First-principles data

According to N12, hexagonal Zr6IrSn2 (space group #189) has a DOS within ~0.4 eV of EF of 1.000 states/eV per atom.

According to r²SCAN+rVV10, monoclinic ordered MoSe0.75Te1.25 (space group #6) has a lattice constant a of 5.980 Å, a lattice parameter b of 3.453 Å, a c of 13.85 Å and a conventional unit-cell parameter β of 90.04 °.

According to r²SCAN+rVV10, Hg on the Au site in cubic AuZnGe (space group #216) (1 in every 8 substituted) has a DOS within ~0.4 eV of EF of 0.266 states/eV per atom.

At the BEEF-vdW level, orthorhombic ordered Ta0.5Nb0.5Au2 (space group #65) shows an average volume per atom of 18 Å³ per atom.

According to HSE06, monoclinic Cr2Ta2C3 (110) (space group #12) (8.6 Å thick film) (remark: doubtful: it includes the strain energy of another functional's geometry) has a surface energy σ of 3.4 J/m².

According to LDA, monoclinic ordered CdGa4Sb4Te0.5S0.5 (space group #6) (remark: doubtful: it includes the strain energy of another functional's geometry) has a mixing energy relative to CdGa4Sb4S and CdGa4Sb4Te in the R3m structure of -1.071 meV/atom.

According to LDA, a neutral Se vacancy in monoclinic Pb7SnS4Se4 (space group #10) (32-atom supercell, elemental reference states) (remark: doubtful: it includes the strain energy of another functional's geometry) has a ΔEf of 2.4 eV.

According to LAK, rock-salt lead polonide (001) (6.6 Å thick film) (remark: doubtful: it includes the strain energy of another functional's geometry) has a surface energy σ of 0.1 J/m².

At the PBEsol level, orthorhombic Hf2Au8Zn (001) (space group #71) (6.3 Å thick film) shows a surface energy σ of 1.6 J/m².

At the PET-OMat-S+D3(BJ) (machine-learned potential) level, a sheet of hexagonal platinum disulfide (space group #186) (2-layer stack) shows an energy of cleavage of 0.5 J/m².

At the HSE06 level, Ti2VSi2Ge (space group Cmmm) shows a DOS within ~0.2 eV of EF of 0.434 states/eV per atom.

According to HSE06, Cd on the Bi site in triclinic Zn2BiVO6 (space group #2) (1 in every 4 substituted) has a lattice constant a of 5.701 Å, a lattice parameter b of 6.865 Å, a c of 6.926 Å, an average distance from the impurity site to the 3 nearest atoms of 2.298 Å and a relative change in mean atomic volume of -1.198 %.